La$_{6}$CuSe$_{5}$ (010) (C2/m, No. 12) (thickness t = 6.4 Å) was studied in DFT-r2SCAN, where its mean nearest-neighbor separation equals 2.956 angstrom, its geometric slab thickness excluding atomic radii equals 4.374 angstrom and its minimum distance between any two atoms equals 2.854 angstrom.
Within DFT-r2SCAN, the (010) surface of VHf3NbC5 (Imm2) (9.0 Å film) is found to have a mean nearest-neighbor separation of 2.176 angstrom, a geometric slab thickness excluding atomic radii of 6.931 angstrom and a minimum distance between any two atoms of 1.981 angstrom.